Calculated properties

Within PBEsol, BaAu2Sb2 (P2_1/m, No. 11) is found to have an energy of formation of -0.6 eV per atom.

NbVMo2 (Fm-3m, No. 225) was studied in r2SCAN, where its electron-phonon coupling constant λ equals 0.325 and its electrons' mean free path at 300 K equals 11.55 nm.

Within MACE-MPA-0 (machine-learned potential), HfCu3S4 (P-43m, No. 215) is found to have an energy of formation of -0.7 eV per atom.

Within TASK, SrCd3C4N8 (R-3m, No. 166) is found to have a mean electron mass of 0.60 electron masses.

Within HSE06, BaMnPF (P4/nmm) is found to have a net moment of 1.2 μB per atom.

SrCaTi2N4 (P4mm, No. 99) was studied in PBEsol (remark: doubtful), where its static permittivity equals 39.

AgAuNi10 (C2/m, No. 12) was studied in PBEsol, where its energy of formation equals 0.1 eV per atom.

Within r2SCAN, IGZO (R3m, No. 160) ((0001) plane strained biaxially by -3%) is found to have a lattice constant a of 3.220 Å, a lattice constant c of 26.53 Å, a density of 6.567 g/cm³, a mean distance to the nearest neighbour of 1.968 Å, a shortest distance from Zn to its first shell of neighbours of 1.966 Å and a longest distance from Zn to its first shell of neighbours of 1.970 Å. Measurements on InGaZnO4 (R-3m) find a density of 6.1 g/cm³ (single crystal, epitaxial film, X-ray reflectivity).

Within SevenNet-0+D3(BJ) (machine-learned potential), Hf2GeS4Se2 (Cm) (-1.5% uniaxial strain along [010]) (remark: without LO-TO splitting) is found to have a top optical phonon of 313 cm⁻¹.

BaCu2Si (Pmmn, No. 59) was studied in HSE06, where its volume equals 22 Å³ per atom.

BaSr2ZnSi2O8 (P-3m1, No. 164) was studied in PBEsol+U (remark: doubtful), where its hole mass (harmonic mean over directions) equals 2.718 m_e.

GeGa2O4 (Ama2, No. 40) ((010) plane strained biaxially by +2%) was studied in HSE06, where its calculated smallest direct gap equals 4.631 eV.

Within PBEsol, SrSnP2O8 (C2/m) is found to have an energy of formation of -2.4 eV per atom.

Pd5Ge (R32, No. 155) was studied in PBEsol, where its lowest optical phonon at the zone centre (negative if imaginary) equals 38.20 cm⁻¹.

stannite BeCu2SnSe4 was studied in r2SCAN, where its energy of formation equals -0.5 eV per atom.

Cs2AgTlF6 (Fm-3m) was studied in r2SCAN, where its calculated band gap equals 1.2 eV.